Q: What does r2SCAN give for an In atom (bonded to 6 O; 3.93 Å from the defect) at interstitial H (charge +1; as a hydroxyl; nearest metals Ga at 2.3 Å, Ga at 2.4 Å, In at 2.6 Å, Ga at 3.0 Å and Ga at 3.0 Å) in amorphous InGaZnO4 (cooled at 3 K/ps) (remark: not checked against measurements; a learned potential made the glass; without the cell's charged background, about 0.2 eV higher per unit of positive charge; with the core hole its sign may differ)?
A: The initial-state In 1s core-level binding energy shift relative to the In average in the defect-free film is 0.11 eV and the initial-state contribution to the In 1s binding energy shift, referenced to the same atom with no defect present is 0.12 eV.